Computed values

| formula | symmetry | system | method | remark | workfunction [eV] |
|---|---|---|---|---|---|
| (0 0 1)-oriented GaCuV2 surface | P21/m, no. 11 | 8.3-Å-thick slab | vdW-DF3-opt1 | - | 5.18 |
| (0 1 0)-oriented CuGe2P3 surface | Cc, no. 9 | 17.0-Å-thick slab | r²SCAN | doubtful | 4.84 |
| (0 0 1)-oriented Ag3Au4La2 surface | Fmmm, no. 69 | 14.5-Å-thick slab | GGA-PBEsol | - | 3.94 |
| (0 1 0)-oriented Zn6AuPt2 surface | C2/m, no. 12 | 3.8-Å-thick slab | HSE06 | - | 4.00 |